Calculated properties

Calculations on gaseous BOF2 (name: difluorooxoboron) with binary-encounter-Bethe (BEB) theory on G0W0 levels//ωB97X-D3(BJ) (remark: not checked against measurements) yield a total electron ionization cross section at 15 eV of 0.0172 Å², a total electron ionization cross section at 20 eV of 0.532 Å², a total electron ionization cross section at 30 eV of 2.08 Å², a total electron ionization cross section at 50 eV of 3.86 Å², a total electron ionization cross section at 70 eV of 4.63 Å² and a total electron ionization cross section at 100 eV of 5.00 Å². Calculations on gaseous CrO2F2 (name: difluorodioxochromium) with binary-encounter-Bethe (BEB) theory on G0W0 levels//ωB97X-D3(BJ) (remark: not checked against measurements) yield a total electron ionization cross section at 15 eV of 0.118 Å², a total electron ionization cross section at 20 eV of 1.36 Å², a total electron ionization cross section at 30 eV of 3.81 Å², a total electron ionization cross section at 50 eV of 6.48 Å², a total electron ionization cross section at 70 eV of 7.61 Å² and a total electron ionization cross section at 100 eV of 8.17 Å². With binary-encounter-Bethe (BEB) theory on G0W0 levels//ωB97X-D3(BJ), we obtain for gaseous HCN (name: hydrogen cyanide) (remark: not checked against measurements) a total electron ionization cross section at 15 eV of 0.172 Å², a total electron ionization cross section at 20 eV of 0.922 Å², a total electron ionization cross section at 30 eV of 2.12 Å², a total electron ionization cross section at 50 eV of 3.26 Å², a total electron ionization cross section at 70 eV of 3.58 Å² and a total electron ionization cross section at 100 eV of 3.59 Å². With binary-encounter-Bethe (BEB) theory on G0W0 levels//ωB97X-D3(BJ), we obtain for gaseous NO3 (name: the neutral radical of the nitrato ligand) (remark: not checked against measurements) a total electron ionization cross section at 15 eV of 0.182 Å², a total electron ionization cross section at 20 eV of 1.00 Å², a total electron ionization cross section at 30 eV of 2.74 Å², a total electron ionization cross section at 50 eV of 4.66 Å², a total electron ionization cross section at 70 eV of 5.44 Å² and a total electron ionization cross section at 100 eV of 5.75 Å².